First-principles data

[r²SCAN+rVV10] Bi₂ScS₄Br in Pnma: heat of formation = -1.0 eV per atom